DFT results

According to SevenNet-l3i5 (machine-learned potential), Pt2AuSn (Fm-3m) (remark: without LO-TO splitting) has an ω_max(Γ) of 124 cm^-1.